Computed values

formula  symmetry  system  theory  remark  phonon-limited resistivity at 300 K [μΩ cm]  experiment
BaMgAu2Zn2  P-3m1  on the lattice of BaMgAu2Al2  PBEsol  -  21  -
monoclinic Ir$_2$TaZr  Pm, monoclinic  -  r2SCAN  -  25  -
hexagonal GaNbPd  P-6m2, hexagonal  -  PBEsol  -  61  -
orthorhombic Si$_6$TiV$_2$  C222, orthorhombic  -  PBEsol  -  18  -
rhombohedral C$_3$Mo$_2$NbTa  R3m, rhombohedral  -  r2SCAN  -  63  -
tetragonal RuY$_4$Zn$_3$  P4/mmm, tetragonal  -  r2SCAN  -  42  -
cubic AlMoNiTi  F-43m, cubic  -  PBEsol  -  55  -
YRuP  P-62m  -  r2SCAN  doubtful  30  -
VSn  I4/mmm  -  r2SCAN  -  57  -
hexagonal CuGeLa  P-6m2, hexagonal  -  r2SCAN  -  74  -
orthorhombic Mo$_6$NbV  Amm2, orthorhombic  -  PBEsol  -  5  -
rhombohedral Ta$_3$WZr$_2$  R-3m, rhombohedral  -  r2SCAN  -  63  -
La2CdCuSi2  P-6m2  -  PBEsol  doubtful  201  -
Ag3Ge  Pm-3m  -  r2SCAN  -  13  -
hexagonal Sc$_3$Si$_2$Zn$_4$  P-62m, hexagonal  -  r2SCAN  -  36  -
Ti3Mo  Immm  -  r2SCAN  -  53  -
tetragonal Al$_3$LaPt  I4mm, tetragonal  -  PBEsol  -  28  -
trigonal CNTa$_2$V$_2$  P3m1, trigonal  -  PBEsol  -  22  -
rhombohedral BaLuTe$_2$  R-3m, rhombohedral  at the lattice parameters of BaLaTe$_2$  r2SCAN  -  42  -
Ti2InC  P63/mmc  +3.6% biaxial strain in the (10-10) plane, other dimensions held  r2SCAN  -  15  unstrained Ti2InC (P63/mmc): resistivity = 20 μΩ cm (300 K)
CaScAs  P4/nmm  -  r2SCAN  doubtful  79  -
tetragonal MgMoZr$_2$  P4/mmm, tetragonal  -  r2SCAN  -  41  -
trigonal AlGa$_2$N$_2$P  P3m1, trigonal  (11-20) plane strained biaxially by -1%  r2SCAN  doubtful  40  -
MgTiGa6  P4/mmm  -  r2SCAN  -  21  -